Simulation summary

Mo substituting for Al at the Σ5 (310)[001] symmetric tilt grain boundary in θ-CuAl₂, one impurity atom per 0.91 nm² by RPBE (remark: not checked against measurements) => ΔE_seg for the lowest-energy segregation site, bulk CuAl₂ substitutional reference (negative = attractive) -0.50 eV